Simulation summary

KLiTiSe3 [C2/c]
functional: r2SCAN+rVV10
root-mean-square displacement of K along one axis at 298 K: 0.162 Å
root-mean-square displacement of Li along one axis at 298 K: 0.183 Å
root-mean-square displacement of Ti along one axis at 298 K: 0.113 Å
root-mean-square displacement of Se along one axis at 298 K: 0.132 Å

Nd3FeO6 [Cmc21], at 600 K
functional: r2SCAN+U
cutoff frequency for 50% of the phonon heat transport: 50 cm⁻¹
cutoff frequency for 90% of the phonon heat transport: 148 cm⁻¹

La3AgSnS7 [P63], T = 600 K
functional: DFT-r2SCAN
cutoff frequency for 50% of the phonon heat transport: 37 cm⁻¹
cutoff frequency for 90% of the phonon heat transport: 73 cm⁻¹

AlSbO4 [Cmmm]
functional: DFT-r2SCAN
average LO phonon energy: 88 meV